Calculated properties

crystal	case	functional	remark	isotropic ²⁹Si hyperfine coupling a [MHz]	axial ²⁹Si hyperfine coupling b (A∥ = a + 2b) [MHz]
Si	substitutional sulfur atom (S_Si), charge +1, spin 1/2, about C3v symmetry, nucleus: Si with 4 Si at 2.35 to 2.37 Å, 3.77 Å from the atom with the most spin, mean of 6 alike	r²SCAN on HSE06 geometries	the isotropic part lacks core polarization	-11.0	-0.68